DD-PBE0 on HSE06 geometries predicts that Ga on In's site next to interstitial F in bixbyite In2O3 [Ia-3] (charge 0, spin 1/2, on the In site with 6 O at a mean 2.18 Å, about C1 symmetry, nucleus: In with 6 O at 2.13 to 2.24 Å, 4.47 Å from the atom with the most spin) (remark: the isotropic part lacks core polarization) has a Fermi contact hyperfine parameter a of ¹¹⁵In of -24.7 MHz and a ¹¹⁵In anisotropic HF coupling A$_{aniso}$ (A∥ = A$_{iso}$ + 2A_aniso) of 2.51 MHz.